First-principles data

- gaseous AlH2(OH), name: dihydrido(hydroxo)aluminium: ωB97M-V//ωB97X-D3(BJ) (remark: the ion is at best metastable) Al(3p) character of the attached electron's orbital at the anion's equilibrium geometry 65 %, Al(3s) character of the attached electron's orbital at the anion's equilibrium geometry 14 %, H(1s) character of the attached electron's orbital at the anion's equilibrium geometry 6 %, O(2p) character of the attached electron's orbital at the anion's equilibrium geometry 6 %, excess-electron orbital weight outside the occupied free-atom shells (relaxed anion) 9 %, root-mean-square radius of the excess electron's orbital at the optimized anion geometry 2.4 angstrom
- gaseous AlHMe2, name: hydridodimethylaluminium (DMAH): ωB97M-V//ωB97X-D3(BJ) (remark: the ion is at best metastable) Al(3p) character of the attached electron's orbital at the anion's equilibrium geometry 63 %, Al(3s) character of the attached electron's orbital at the anion's equilibrium geometry 13 %, H(1s) character of the attached electron's orbital at the anion's equilibrium geometry 7 %, excess-electron orbital weight outside the occupied free-atom shells (relaxed anion) 12 %, root-mean-square radius of the excess electron's orbital at the optimized anion geometry 2.5 angstrom